Formula; Symmetry; Method; Remark; Result
LuSc5Rh4; No. 123; r²SCAN; the magnetic order is undecided; "largest site-resolved magnetic moment 0.13 μ_B; saturation magnetisation μ_0M_s 0.00 T; magnitude of the spin polarization at the Fermi level 0.0 %; energy of the lowest non-ferromagnetic order relative to the ferromagnetic state -1 meV per magnetic atom"
NiMnO2; No. 59; r²SCAN+U; -; "largest site-resolved magnetic moment 4.18 μ_B; saturation magnetisation μ_0M_s 0.00 T; energy of the lowest non-ferromagnetic order relative to the ferromagnetic state -90 meV per magnetic atom"
NiPS4; No. 132; r²SCAN; -; "largest site-resolved magnetic moment 0.62 μ_B; saturation magnetisation μ_0M_s 0.00 T; energy of the lowest non-ferromagnetic order relative to the ferromagnetic state -19 meV per magnetic atom"
La2RuH6; No. 225; r²SCAN; the magnetic order is undecided; "largest site-resolved magnetic moment 0.09 μ_B; saturation magnetisation μ_0M_s 0.07 T; magnitude of the spin polarization at the Fermi level 17 %; energy of the lowest non-ferromagnetic order relative to the ferromagnetic state 0.0 meV per magnetic atom"